Calculated properties

With PBEsol on rescaled RPBE geometries, we obtain for interstitial B (B_i) in elemental iron (Fe) (Im-3m) (FM order, most stable configuration, 6 Fe around B, B from B2H6 decomposition with H2 evolution) (remark: the same calculation in RPBE missed its lab check on heats of solution) an energy of solution ΔE_sol (ZPE not included) of 1.10 eV and a solution energy including RPBE zero-point energy of 0.79 eV. With PBEsol ΔSCF on r²SCAN+rVV10 geometries, we obtain for an F atom (in F4S, which has no bond to the surface; bonded to S; accepting an H bond from N; one of 2 alike) of reacted SF6 (split into F4S (with no bond to the surface) and 2 × F (on Ti)) on NH/TiN(111) (1 ML, bulk-continuation N sites) (coverage 1.08 × 10¹⁴ cm⁻²) (remark: not checked against measurements; an idealized termination; other products may be lower; a charge-transfer final state, so the main line may lie higher) a F 1s binding energy shift relative to F bonded to S in gas-phase SF6 (work function of the adsorbate-free surface added) of -6.89 eV. With TASK on r²SCAN geometries, we obtain for P-doped CdTe (F-43m, 2.3×10²⁰ cm⁻³, 1.56% of Te sites substituted) (ordered neutral dopants, r2SCAN+rVV10 lattice parameters of the pristine host, spin-orbit coupling neglected) (remark: the same calculation in HSE06 missed its lab check) an optical band gap widening of the undoped host with the same number of holes in the rigid-band model of 0.161 eV, a rigid-band m*_opt of the dopant-free host at matched hole concentration of 0.604 m0 and an unscreened Drude plasma frequency of the pure host with equivalent rigid-band hole doping of 0.718 eV. Calculations on perovskite SrHfO3 with 1 Zn and 2 Nb both substituting for Hf per 8 formula units (lowest-energy config. found, stress = 0, SG P-1, pseudocubic a ≤ b ≤ c) with DFT-PBEsol (remark: the same calculation in PBEsol on the r2SCAN+rVV10 structure missed its lab check) yield an electronic contribution to the permittivity along a of 4.69, a relative permittivity at optical frequencies for E ∥ b of 4.66 and a high-frequency dielectric constant along c of 4.68. Calculations on an N atom (in C6H19N3OTa; bonded to 2 C and Ta; one of 2 alike) of the adsorbed product of the step O-Ta(NMe2)4* + H2O → O-Ta(NMe2)3(OH)* + HNMe2 (earlier: Ta(NMe2)5 binds at O-H and loses NMe2 as HNMe2) on amorphous InGaZnO4 with 6.9 OH groups/nm² (coverage 0.86 × 10¹⁴ cm⁻²) with HSE06 ΔSCF on r²SCAN+rVV10 geometries (remark: not checked against measurements; one small patch, and a learned potential made the glass; the surface is metastable, as it has a lower form; the product may have lower forms) yield a N 1s core-level shift vs. N bonded to 2 C and Ta in gas-phase Ta(NMe2)5, averaged over 5 such atoms of -0.17 eV. With DFT-PBEsol, we obtain for Ga/Gd co-substituted wurtzite AlN with cation-site fractions of 4.17% Ga and 4.17% Gd (unstressed, disorder represented by a single Al44Ga2Gd2N48 quasirandom cell) (remark: not checked against measurements) a unit-cell dimension a of 3.146 Å and a c lattice parameter of 5.027 Å. Calculations on the transition state of the gas-phase ligand exchange Sn(C2H5)2(CH3)2 + Zn(C2H5)2 → Sn(C2H5)3(CH3) + Zn(C2H5)(CH3) (singlet path) with ωB97X-D3(BJ) yield a forming Zn–C bond length of 2.11 Å and a Mayer's bond order for the nascent zinc-carbon bond of 0.66. With harmonic transition-state theory on RPBE//rev-vdW-DF2, we obtain for the reaction Hf(NH3)Cp2* → Hf(NH3)(Cp)* + (Cp)* on Hf/N-terminated HfN(100) (remark: the barrier may be far too high, as the path may not begin at the reactant's lowest pose) a log10 of the forward rate constant in s⁻¹ at 200 °C of 11.0, a log10 of the forward rate constant in s⁻¹ at 300 °C of 11.7, a log10 of the forward rate constant in s⁻¹ at 400 °C of 12.2 and a log10 of the reverse rate constant in s⁻¹ at 300 °C, per site at unit coverages of 6.3.